DFT results

Within PBE0-D3(BJ), gaseous [InI3]2 is found to have a shortest center-to-ligand In-I distance of 2.646 angstrom, a max. In-I bond length (central atom to ligand) of 2.856 angstrom, an IAO partial charge of the central In atom of 0.38 e, a Bader partial charge on the In centre of 1.16 e and a M–M distance, where M is the central atom of 3.814 angstrom.